When aluminium (Fm-3m, cubic) (under a constant hydrostatic tension of 2 GPa, in shear on (111) along [11-2], other stresses relaxed, stress and strain counted from the hydrostatic state) is calculated with r²SCAN (remark: past the first instability in r2SCAN), the distance between the Al-Al neighbours that the load stretches most (at 17.5% shear strain) is 3.133 Å, the distance between the Al-Al neighbours that the load stretches most (at 19.2% shear strain) is 3.165 Å, the distance between the Al-Al neighbours that the load stretches most (at 21% shear strain) is 3.202 Å and the distance between the Al-Al neighbours that the load stretches most (at 24.5% shear strain) is 3.270 Å.